cubic Pd6Ca5Ge6 [Im-3m], r²SCAN geometry by DFT (PBEsol) → areal ballistic conductance for transport normal to the (001) plane 0.358 ×10¹⁵ S/m², areal ballistic conductance for transport normal to the (110) plane 0.367 ×10¹⁵ S/m², areal ballistic conductance for transport normal to the (111) plane 0.336 ×10¹⁵ S/m²
amorphous InGaZnO4 (a-InGaZnO4), O atom (of a hydroxyl; neighbours Ga at 1.87 Å (which has 4 O), Zn at 2.09 Å (4 O), Zn at 2.09 Å (4 O); H at 1.000 Å; 1.0 Å from the defect) at interstitial H (charge +1; as a hydroxyl; nearest metals Ga at 2.5 Å, Zn at 2.5 Å, Zn at 2.5 Å, Zn at 2.6 Å and Ga at 3.0 Å) by r2SCAN meta-GGA (remark: such values missed their lab check; a learned potential made the glass) → ¹⁷O QCC (C_Q) -4.97 MHz, electric field gradient asymmetry parameter 0.28
OH-covered β-Ga2O3(010) (terminal hydroxyl density 5.8 nm⁻², bridging hydroxyl density 5.8 nm⁻²), surface O atom (bonded to H and 2 Ga; donating an H bond to O; 1.7 Å below the surface's top heavy atom; one of 8 alike) by r2SCAN on r2SCAN+rVV10 geometries → ground-state partial charge on O from Bader analysis -1.30 e, Bader charge of O with the core hole (hole charge included) -0.81 e, max–min spread in initial-state O 1s chemical shifts among like atoms 0.20 eV
reaction of HF with SiH(SiH3)2–GeH3 (model compound for SiGe) that cleaves the Si–Ge linkage in aqueous solution, extra explicit waters: 3, etchant: 1 M, mechanism: associative by r2SCAN-D4/SMD//B3LYP-D4 (remark: this method missed its lab check; in ωB97M-V/SMD it lies below a neighboring minimum, so is no barrier from that side) → first transition-state Gibbs energy referenced to infinitely separated reactants (silicon–fluorine bond formation and 2 hydrogen transfers, 25 °C) 72.5 kJ/mol, Gibbs free energy change at 25 °C from the isolated reactants to the third transition state (transfer of hydrogen) 100.0 kJ/mol
GaAs (F-43m) with Te on 3.7% of the As sites (8.1×10²⁰ cm⁻³), periodic array of neutral dopants, at the undoped r2SCAN lattice, no spin-orbit coupling by r2SCAN meta-GGA (remark: not checked against measurements) → M_rms·V_cell for dopant scattering of electrons (q = 0.64 Å⁻¹, states 0.49 eV from Ec) 20 eV Å³
reaction Rh(EtCp)(cod)(g) + 9/4 CH3OH(g) → Rh(s) + 15/2 C2H4(g) + 9/4 CO(g), cod: 1,5-cyclooctadiene by r2SCAN+rVV10//rev-vdW-DF2 (remark: this method missed its lab check, putting depositions too far uphill) → E_elec(products) − E_elec(reactants) 6.80 eV, reaction free energy ΔG(T = 200 °C, pi = 1 bar for each gas) 0.81 eV, reaction free energy ΔG(T = 300 °C, pi = 1 bar for each gas) -0.29 eV, reaction free energy ΔG(T = 400 °C, pi = 1 bar for each gas) -1.39 eV
Mo(CO)3 adsorbed on Si-terminated Mo5Si3(110) by rev-vdW-DF2 → shortest Mo–Si bond length between adsorbate and surface 2.50 angstrom, shortest Mo-Mo bond length at the adsorbate/surface interface 3.03 angstrom, shortest C–Mo bond length between adsorbate and surface 2.08 angstrom, max. Mo-C bond length (adsorbate) 2.43 angstrom, max. C-O bond length (adsorbate) 1.24 angstrom, adsorbate Mo–O bond length 2.28 angstrom
GaN(0001), with three Cl for every four top Ga atoms, etch step *GaCl2 + *N + HF(g) + H2O(g) → *GaCl2-F + *N-H + H2O(g) (HF splitting its H-F bond over GaCl2 and N, with H2O as the proton's relay), 1.05 nm² cell by ωB97M-V//r2SCAN+rVV10 (remark: not checked against measurements; other bonds change too; the polar slab has an unscreened field) → co-adsorption energy of both molecules before reaction (negative if bound) -1.56 eV
gas-phase reaction SiH2Cl2 + H2O → SiHCl2(OH) + H2 by r2SCAN-D4//PBE0-D3(BJ) (remark: not checked against measurements; the barrier from the reactants' complex may be much higher) → ΔH‡ (298 K), one step, relative to separated reactants 117.6 kJ/mol
CH2C(C)C adsorbed on the Ru(0001) surface by r2SCAN+rVV10//rev-vdW-DF2 (remark: the same calculation in rev-vdW-DF2 missed its lab check) → E_form using CH4 gas and H2 gas as references 5.17 eV
aqueous cleavage of the Si-O bond of Si(CH3)3-OSi(OH)3 (a cluster model of a silylated oxide or low-k film) by F⁻, extra explicit waters: 3, etchant: 1 M, mechanism: associative by r2SCAN-D4/SMD//B3LYP-D4 (remark: this method missed its lab check) → activation free energy at 25 °C (largest rise from the reactants or any earlier minimum) 87.9 kJ/mol, log10(k_Eyring/s⁻¹) per bond at 25 °C with 1 mol/L etchant -2.6
H interstitial in amorphous Ga-Zn-O (Ga:Zn = 1:5), 150-atom supercell, sample 4, EF at the CBM, referenced to ½H2 by HSE06 hybrid DFT (remark: a learned potential made the glass; not checked against measurements) → formation energy of the energetically most favourable site, charge +1 -0.71 eV, ΔEf(q = -1) at the lowest-energy site, with q = -1 limited to the hydride 0.10 eV
gas-phase dissociative electron attachment e⁻ + SnH2(tBu) → SnH2⁻ + tBu by CCSD(T)//ωB97X-D3(BJ) (remark: not checked against measurements) → reaction threshold energy from thermochemistry at 0 K 0.23 eV
gas-phase reaction MoF5(NMe2) → MoF5 + NMe2 by r2SCAN-D4//PBE0-D3(BJ) (remark: not checked against measurements) → enthalpy of bond dissociation at 298 K 222.6 kJ/mol
cubic GaAs, molybdenum on the gallium site (Mo_Ga), 300 K, defect conc. 1E20/cm3, q = +1, 2 unpaired e⁻, relaxation-time approx., excl. free-carrier scattering by HSE06 (partly with r2SCAN force constants) + T-matrix and Boltzmann transport (remark: the same calculation in r2SCAN missed its lab check on dopants that give free carriers; the defect's scattering is probably a little low; leaves out scattering by the defect's spin or reorientation; from a small supercell, whose images affect the defect strongly) → phonon frequency at 50% thermal conductivity accumulation 1.6 THz, cutoff phonon mean free path for 50% accumulation of κ_lat 240 nm
Ta_2 on graphene, lowest total energy among the structures sampled, no cluster-surface reaction by r2SCAN+rVV10 (remark: this method missed its lab check) → per-atom dissociation energy of the supported cluster into isolated adatoms 1.47 eV, dissociation energy for loss of one atom as an isolated adatom 2.93 eV, formation energy per atom with respect to bulk metal 5.08 eV, Eb/n relative to isolated gas-phase atoms (positive = bound) 3.22 eV
cubic Ta [Im-3m], exchange of a solute Si atom with a neighboring Ta vacancy, d = 2.86 Å, Δ(x, y, z) = (0.5, 0.5, 0.5) in fractional coordinates by PBEsol + a wind-force scattering model (remark: the same calculation in r2SCAN missed its lab check; its sign is often wrong in transition metals) → wind effective charge–resistivity product K for current along the hop direction (negative if the atom is pushed with the electrons) 103 micro-ohm cm
amorphous Al2O3 with a surface fluorine density of 7.2 nm⁻², surface Al atom (bonded to 4 O and F, and to O of the adsorbate; 1.7 Å below the adsorbate-free surface's top heavy atom) beside intact adsorbed HCOOH, θ = 0.90 nm⁻² by PBEsol ΔSCF on r2SCAN+rVV10 geometries (remark: its lab check passed, but had no case like this; one small patch, and a learned potential made the glass; the surface is metastable, as it has a lower form; its calibration, in a metal, may not carry over) → Al 2p3/2 XPS peak position on a binding-energy scale zeroed at the adsorbate-free surface's vacuum level and calibrated with one measured line 81.63 eV
clean (110) surface of tungsten, reaction Ru(PhEt)(Et-chd) → C16H21Ru* + H* (by C-H scission; Ru(PhEt)(Et-chd) = (1-ethyl-1,4-cyclohexadiene)(ethylbenzene)ruthenium), surface cell area 1.13 nm² by optB88-vdW//r2SCAN+rVV10 (remark: r2SCAN+rVV10 missed its lab check on barriers; crowded by its periodic images; the adsorbed molecule has a nearly broken bond) → energy barrier with respect to the adsorbed state 0.23 eV
clean (111) surface of copper, reaction [C4H9S]* + Hf(OiPr)4 → OiPr* + [C4H9S]Hf(OiPr)3* (Hf(OiPr)4 = tetraisopropoxohafnium) at a full inhibitor layer of butanethiol (bound by BuSH → C4H9S* + ½ H2; 6.1 per nm²), surface cell area 1.48 nm² by rev-vdW-DF2//r2SCAN+rVV10 (remark: not checked against measurements; a higher saddle may lie on the way; a surface atom is drawn up, over an unknown barrier; an inhibitor lifts off the surface, over an unknown barrier; an unconfirmed saddle) → ETS relative to the separated reactants 2.10 eV, energy barrier with respect to the adsorbed state 2.75 eV
the aqueous conversion of [Cu(C3H6NO2)(H2O)] (T-shaped, singlet, ligand bound by 1 amine N and 1 carboxyl O) to [Cu(C3H6NO2)(H2O)3] (tetrahedral, singlet, ligand bound by 1 amine N), balanced by liquid water; ligand, in any protonation state: β-alaninate by r2SCAN-D4/SMD//B3LYP-D4 with no outer waters (remark: not checked against measurements) → standard free energy change ΔG° at 25 °C 15.2 kJ/mol
Ge(111), with one H on each top Ge atom, etch step (*Ge)2GeF2 + HF(g) + NH3(g) → (*Ge)GeF3 + *GeH + NH3(g) (HF breaking the Ge-Ge back bond, with NH3 as the proton's relay; once the site has reacted with 1 HF), 1.25 nm² cell by transition-state theory on RPBE//r2SCAN+rVV10 (remark: r2SCAN+rVV10 missed its lab check on barriers) → decadic logarithm of the barrier-crossing rate constant in s⁻¹ from the adsorbed state at 25 °C -16.6, decadic logarithm of the barrier-crossing rate constant in s⁻¹ from the adsorbed state at 250 °C -4.5, decadic logarithm of the barrier-crossing rate constant in s⁻¹ from the adsorbed state at 600 °C 2.0
wurtzite AlN with La on 16.7% of the cation sites, with the dopants confined to every second basal plane, stress-free, Al40La8N48 cell by HSE06 hybrid DFT → ε⊥(0) relative to c at fixed strain 11.20, εzz (static, z ∥ c) at constant strain 11.36
cubic Nb [Im-3m], osmium substitutional (Os_Nb) by r2SCAN meta-GGA → ΔV_rel, 216-site supercell -5.6 Å3, minimum interatomic distance between the defect atom and Nb 2.80 angstrom, Q_Bader(Os), defect atom -1.87 e